First-principles data

SCAN gives C1 N3 Nb1 Ta3 (Cm, monoclinic) (at 12 GPa) a DOS within ~0.2 eV of E_F of 0.276 states/eV per atom.
LDA predicts that As1 Ga1 P1 Sb1 (R3m, rhombohedral) (remark: doubtful: it relaxed to a cell whose proportions differ from the given one's by over 8%) has a DOS within ~0.2 eV of E_F of 0.174 states/eV per atom and an average band velocity magnitude at E_F of 5.790 10⁵ m/s.
LDA (VWN) predicts that Mn2IrCo intermetallic (C2/m, monoclinic) (remark: not the ground state) has a DOS within ~0.2 eV of E_F of 1.538 states/eV per atom, an average band velocity magnitude at E_F of 2.776 10⁵ m/s and a largest on-site spin moment of 0.000 μB.
PBE gives the platinum copper aluminum arsenide PtCuAlAs (Pmn21, orthorhombic) a DOS within ~0.2 eV of E_F of 0.331 states/eV per atom.
PBE predicts that PdNi3Si2 (P-3m1) (remark: doubtful: the average over energy may be far from the value at the Fermi level itself, and can even change the other way) has a DOS within ~0.2 eV of E_F of 0.556 states/eV per atom.
PBEsol predicts that C2 Si1 Ta1 (P3m1, trigonal) (+2.25% shear strain between [11-20] and [1-100]) has a DOS within ~0.2 eV of E_F of 0.481 states/eV per atom, an average band velocity magnitude at E_F of 3.362 10⁵ m/s, a total energy per atom referenced to zero strain of 2.546 meV/atom and a shearing stress (τ) of 2.906 GPa.
PBE+D3(BJ) gives 1T-PtSe2 (P-3m1) (+1% biaxial strain in the (0001) plane) a DOS within ~0.2 eV of E_F of 0.246 states/eV per atom, a total energy per atom referenced to zero strain of 2.363 meV/atom and a half-trace of the in-plane stress tensor (compression negative) of 1.909 GPa.
rev-vdW-DF2 gives B1 In1 Sb2 (Pmma, orthorhombic) a DOS within ~0.2 eV of E_F of 0.317 states/eV per atom.
r2SCAN gives the titanium molybdenum nitride TiMoN2 (P63/mmc, hexagonal) (+2% biaxial strain in the (0001) plane, other dimensions held) a DOS within ~0.2 eV of E_F of 0.610 states/eV per atom.
r2SCAN gives LaAl2 (Fd-3m) (on the lattice of ScAl2) a DOS within ~0.2 eV of E_F of 0.509 states/eV per atom.
optB86b-vdW predicts that Si2CSn (Pmm2) (at 6 GPa) has a DOS within ~0.2 eV of E_F of 0.246 states/eV per atom and an average band velocity magnitude at E_F of 8.564 10⁵ m/s.
r2SCAN predicts that the hafnium titanium nitride HfTiN (Cmmm, orthorhombic) (-1% uniaxial strain along [100]) has a DOS within ~0.2 eV of E_F of 0.426 states/eV per atom, a total energy per atom referenced to zero strain of 1.511 meV/atom and a uniaxial tensile stress (negative in compression) of -3.479 GPa.
PBEsol predicts that Ge2 Mo1 Si2 W1 (P4/mmm, tetragonal) has a DOS within ~0.2 eV of E_F of 0.145 states/eV per atom, a direction-averaged ω_p of 2.598 eV, an in-plane Drude plasma frequency of 2.378 eV, a c-axis Drude plasma frequency of 2.990 eV, a product of resistivity and electron mean free path, averaged over directions of 46.29 10⁻¹⁶ Ω m² and an in-plane ρ_0 × λ (⊥ c) of 53.39 10⁻¹⁶ Ω m².
PBE+D3(BJ) predicts that a sheet of Ge1 Sn1 Te4 (remark: doubtful) has a DOS within ~0.2 eV of E_F of 0.553 states/eV per atom.
AM05 gives MoAg intermetallic (P4/mmm, tetragonal) (+2.4% biaxial strain in the (001) plane) a DOS within ~0.2 eV of E_F of 0.756 states/eV per atom, an average band velocity magnitude at E_F of 5.712 10⁵ m/s and a half-trace of the in-plane stress tensor (compression negative) of 7.634 GPa.
rSCAN gives the mercury iodide HgI (F-43m, cubic) a DOS within ~0.2 eV of E_F of 0.805 states/eV per atom and an average band velocity magnitude at E_F of 3.687 10⁵ m/s.